Formula; Space group; System; Method; Remark; Result
RbNaO8Cl2; R3m; -; MACE-MPA-0+D3(BJ) (machine-learned potential); without LO-TO splitting; highest Γ-point phonon frequency 1119 cm^-1
Au₃Cu₃Sn₂; #25; -; PBEsol; -; volume 16.6 Å³/atom
ZrTi₃NbN₅; #107; (001) in-plane biaxial strain of +3%; LDA; -; density of states within about 0.2 eV of the Fermi energy 0.477 states/eV per atom
ordered In₀.₅Al₀.₅P₀.₅As₀.₅; #160; -; PBEsol; -; volume 24.1 Å³/atom
RbKRhF₆; #216; -; SevenNet-l3i5 (machine-learned potential); -; volume 18.1 Å³/atom
LaNdH₆; #166; (0001) in-plane biaxial strain of -0.75%; LDA; -; "density of states within about 0.2 eV of the Fermi energy 0.760 states/eV per atom; spin polarization near EF 97.07 %; largest local magnetic moment (spin contribution) 2.939 μB; E_strain 0.890 meV atom⁻¹; direction-averaged in-plane stress σip (positive for tension) -1.703 GPa"
Zr₃ZnN; #63; -; optB88-vdW; -; density of states within about 0.2 eV of the Fermi energy 0.663 states/eV per atom
CrO₃; #40; (001) in-plane biaxial strain of -3.6%; r²SCAN+rVV10; -; "directionally averaged hole effective mass (harmonic mean) 2.307 m₀; E_strain 8.436 meV atom⁻¹; direction-averaged in-plane stress σip (positive for tension) -2.911 GPa"